DFT results

r2SCAN gives Pd<sub>2</sub>Pt<sub>4</sub>Cu<sub>3</sub> (space group P3m1) an avg. Bader vol. (Pd) of 15.2 Å^3, an avg. Bader vol. (Pt) of 16.3 Å^3 and an avg. Bader vol. (Cu) of 11.0 Å^3.

r2SCAN predicts that Ta5Nb2 (space group I4/mmm) has an avg. Bader vol. (Ta) of 18.2 Å^3 and an avg. Bader vol. (Nb) of 17.5 Å^3.